Simulation summary

r2SCAN predicts that boron arsenide in F-43m (constant hydrostatic P = −2 GPa, tension ∥ [111], other σij relaxed, σ and ε referenced to the state under P alone) has a transverse strain (along [1-10], at 14.1% tensile strain) of -0.5 %, a transverse strain (along [1-10], at 15% tensile strain) of -0.5 %, a transverse strain (along [1-10], at 16.2% tensile strain) of -0.6 % and a transverse strain (along [1-10], at 17.5% tensile strain) of -0.6 %.
r2SCAN with semicore states gives an O atom (bonded to 4 In at 2.10 to 2.33 Å) in a-In-Zn-O (cation ratio In:Zn = 5:1) (pristine, quenched model 4) (remark: such values missed their lab check; a learned potential made the glass) a quadrupole coupling C_Q of ¹⁷O of 1.66 MHz.
HSE06 gives interstitial H near the interface of SiO2 on GaN(1-100) (3.3 Å into the amorphous SiO2 from interface 1, bonded to 1 O at charge +1, bonded to 1 Si at charge -1) (remark: one site in one model; its depth differs with its charge; this method missed its lab check; includes rebonding) a mass-weighted displacement ΔQ between the charge states (+1/-1) of 7.6 amu^½ Å.
r2SCAN+rVV10 predicts that the reaction Al(OiPr)* + F* + iPrOH(g) → Al(OiPr)2* + HF(g) at a top Al atom (originally bonded to 3 O and 3 F) on fluorinated α-Al2O3(0001) with 15.3 F/nm² (surface area of 1.37 nm² per cell) (remark: not checked against measurements; a state may be metastable) has a reaction energy of the ligand's uptake of 0.97 eV.